{"compound": "Zr5MoN6", "space_group": "No. 12", "system": "V(N)× center, in the nitrogen-rich limit", "method": "DFT-r2SCAN", "formation energy [eV]": 2.84}
{"compound": "Cu2CdSiTe4", "space_group": "Pmn21", "method": "DFT-r2SCAN", "density [g/cm³]": 5.77, "energy above competing phases [meV/atom]": 13, "cohesive energy [eV/atom]": 3.05, "lab value": "Cu2CdSiTe4 (stannite, I-42m): density 5.86 g/cm³ (300 K, X-ray)"}
{"compound": "WCoP", "space_group": "No. 189", "method": "DFT-r2SCAN", "volume [Å³/atom]": 12.0}
{"compound": "rhombohedral Sb2Te3", "method": "optB88-vdW", "density [g/cm³]": 6.11, "lab value": "density 6.5 g/cm³ (rhombohedral)"}
{"compound": "Li7Ti12CuB32Cl", "space_group": "No. 160", "method": "DFT-r2SCAN", "magnetic moment [μB/atom]": 0.00}
{"compound": "Ru2GeSi", "space_group": "Pmma", "system": "(001) surface", "method": "DFT-r2SCAN", "remark": "on (001), next to Ru", "barrier to splitting gaseous H2O in r2SCAN [eV]": 0.90, "barrier to splitting adsorbed H2O in r2SCAN [eV]": 1.16, "transition-state energy for splitting H2O in r2SCAN [eV]": 0.9}
{"compound": "chalcopyrite CuAlS2", "space_group": "I-42d", "system": "(211) surface", "method": "DFT-r2SCAN", "surface energy [J/m2]": 0.75}
{"compound": "SrNi2Ge2", "space_group": "No. 139", "system": "(0 0 1) surface plane, spin-unpolarized", "method": "DFT-PBEsol", "surface energy [J/m2]": 1.11}
{"compound": "FeBi2", "space_group": "No. 140", "method": "DFT-r2SCAN", "volume [Å³/atom]": 23.9}
{"compound": "Tm2Te3", "space_group": "No. 70", "method": "DFT-r2SCAN", "volume [Å³/atom]": 33.8}
{"compound": "Al3SbBr6", "space_group": "No. 173", "method": "r2SCAN+rVV10", "density [g/cm³]": 3.42, "energy above competing phases [meV/atom]": 54, "cohesive energy [eV/atom]": 3.28}
{"compound": "alpha-ThSi2", "system": "(1 0 0) surface plane", "method": "DFT-r2SCAN", "remark": "on (100), next to Th", "barrier to splitting gaseous CH4 in r2SCAN [eV]": 0.90, "barrier to splitting adsorbed CH4 in r2SCAN [eV]": 1.06, "transition-state energy for splitting CH4 in r2SCAN [eV]": 0.90, "energy of CH4's fragments side by side in r2SCAN [eV]": -0.79}